Computed values

| Compound | Symmetry | Case | Method | Remark | Result |
|---|---|---|---|---|---|
| Al3VO7 | No. 160 | - | DFT-r2SCAN | - | shear modulus G 73 GPa; E-modulus 191 GPa |
| ZnGa2O2 | No. 61 | - | DFT-r2SCAN | - | total magnetic moment per atom 0.00 μB/atom |
| Rh(BF4)F2 | P-1 | - | r2SCAN+rVV10 | - | cell volume per atom 11.1 Å^3/atom |
| Cs2ErGaBr6 | No. 14 | - | DFT-r2SCAN | 4f levels left out | calculated smallest direct gap 3.71 eV; calculated SOC-corrected band gap 3.63 eV |
| CoNi2Zn2P2S2 | No. 38 | - | r2SCAN+rVV10 | the magnetic order is undecided | total magnetic moment per atom 0.00 μB/atom |
| Bi2CuInO6 | No. 14 | - | r2SCAN+rVV10 | - | cell volume per atom 12.6 Å^3/atom |
| CoPd5CuGaS2 | No. 119 | double counting: fixed, bands: pbesol, kelvin: 600 | PBEsol+DMFT at 600 K with a fixed double counting | - | magnetic-ion contribution to the states at the poorer edge of the DMFT gap (0 if there is no gap or a wide band sets it) 0.00 % |
| Li2TcI6 | No. 162 | - | DFT-HSE06 | - | calculated energy band gap 1.36 eV |